At the r²SCAN level, GeRh<sub>4</sub>VZn<sub>2</sub> in #123 shows a NN Rh–Ge separation of 2.58 Å, a NN Rh–Zn separation of 2.58 Å and a NN V–Rh separation of 2.61 Å.
At the r2SCAN+U level, Ti3O5(SO3) in P1 shows a NN S–O separation of 1.52 Å and a NN Ti–O separation of 1.79 Å.